formula, case, functional, remark, "Eb,H (positive if bound) w.r.t. interstitial H 4.9 Å into GaN at EF = EV(GaN) [eV]", "H binding energy, interstitial reference 4.9 Å into the GaN (positive = bound), EF at the GaN midgap [eV]", "ΔEb (positive if bound) with respect to H_i 4.9 Å deep in the GaN, EF = E_CBM(GaN) [eV]"
O on N's site with added H near the interface of Si3N4 on the polar faces of GaN, "3.9 Å into the GaN from interface 1, the Ga face, (0001), of GaN against Si3N4", DFT (r2SCAN), one site in one model; not checked against measurements, -0.84, -0.84, 0.84